DFT results

Sr2FeNbO6 in P4/mmm, (110) biaxial strain, ε_∥ = +4.5%, ε_⊥ = 0 | r²SCAN | net moment: 0.47 μB/atom
RuCo4Ni2 in Cm | r²SCAN | net moment: 1.31 μB/atom
YVO3 in Imma, +2% uniaxial deformation along [010] | WC | net moment: 0.40 μB/atom
MgCr2S4 in Fd-3m, on the lattice of CdCr2S4 | HSE06 | net moment: 0.86 μB/atom
Cs3NiF5 in P4/mbm | r²SCAN | net moment: 0.22 μB/atom
Fe2CoPtNi4 in Pmmm | SCAN | net moment: 1.41 μB/atom
MnPdAgIn in F-43m | PBEsol | net moment: 1.01 μB/atom
Cu2SiO4 in Fd-3m | PBEsol | net moment: 0.29 μB/atom
γ-Fe2SiO4 in Fd-3m | PBE | net moment: 1.14 μB/atom
Sr2HfMnO6 in P4/mmm | TPSS (remark: not the ground state) | net moment: 0.31 μB/atom
RuCoSnAl in P4mm, (001) biaxial strain, ε_∥ = +2%, ε_⊥ = 0 | r²SCAN | net moment: 0.15 μB/atom
MnNi in R-3m, same cell size and shape as RuNi | optB86b-vdW | net moment: 1.64 μB/atom
Mn4H5 in P-42m | TPSS | net moment: 1.37 μB/atom
VPtAuSi3 in Pmc2_1 | PBE | net moment: 0.00 μB/atom
Na3AgNiO3 in Cc | r²SCAN | net moment: 0.25 μB/atom
ordered MnS0.5Se0.5 in P4mm | rev-vdW-DF2 (remark: doubtful) | net moment: 0.66 μB/atom
VHI in P6_3/mmc, pressurized to 2 GPa | LDA | net moment: 1.00 μB/atom
Sr2NiMoSe6 in Fm-3m | RPBE | net moment: 0.15 μB/atom
RuCoAl in Cmcm, biaxial ε_∥ = +3%, (001) plane | LDA | net moment: 0.64 μB/atom
HfV2TiO8 in Cmm2 | PW91 | net moment: 0.17 μB/atom
NiRu2Co in P-6m2, same cell size and shape as MoRu2Co | PBE (remark: doubtful: the run may have ended in a false, metastable or unconverged electronic or spin state) | net moment: 0.00 μB/atom
rhodochrosite (MnCO3), biaxial ε_∥ = -0.5%, (10-10) plane | r²SCAN | net moment: 0.00 μB/atom
Mn3Si in Fm-3m | revPBE (remark: doubtful) | net moment: 0.26 μB/atom
Heusler TiCo2Mn | PBE | net moment: 1.24 μB/atom
AuMn2TiO4 in Pmmm | LDA (VWN) | net moment: 1.17 μB/atom
ordered MnS0.5Te0.5 in R-3m | SCAN | net moment: 0.00 μB/atom
CdMn3Te4 in P-3m1 | r²SCAN (remark: not the ground state) | net moment: 1.82 μB/atom
RhCo in P-6m2 | PBEsol | net moment: 1.26 μB/atom
CsCr4O8 in I4/m | PBE+U | net moment: 0.69 μB/atom
Fe4CoPtNi2 in P4/mmm | PBE | net moment: 1.84 μB/atom
FeCo5 in P2/m | PBEsol | net moment: 1.74 μB/atom
BiFeO3 in P4mm, at 3 GPa | rev-vdW-DF2 | net moment: 0.00 μB/atom; vs expt.: BiFeO3 (perovskite): saturation moment per atom 0.01 μB (in a saturating field, 5 K, weak ferromagnetism of canted antiferromagnet, epitaxial film, SQUID magnetometry)